amorphous InGaZnO$_{4}$ with a surface OH density of 6.9 nm⁻², band of the Hf-O stretch of OH bonded to Hf and In (one mode per cell) at the reacting site before the step O-HfCl3* + H2O → O-HfCl2(OH)* + HCl (earlier: HfCl4 binds at O-H and loses Cl as HCl), slab model with a cell area of 1.2 nm² by DFT (PBEsol) (remark: not checked against measurements; one small patch, and a learned potential made the glass; other bonds also changed, which the equation doesn't show; rough, from few k-points) => infrared intensity (per cell, summed over both in-plane directions) 480 km/mol
amorphous oxide with a metal composition of In:Ga:Zn = 3:1:1, O atom (bonded to 1 In and 3 Zn; 2.62 Å from the defect) at interstitial H (charge -1; as H on metal; nearest metals Zn at 1.6 Å, In at 1.9 Å, In at 2.3 Å, Zn at 3.0 Å and Zn at 3.5 Å) by HSE06 on r²SCAN geometries (remark: such values missed their lab check; a learned potential made the glass; usually not the lowest form at this charge) => quadrupole coupling C_Q of ¹⁷O 0.64 MHz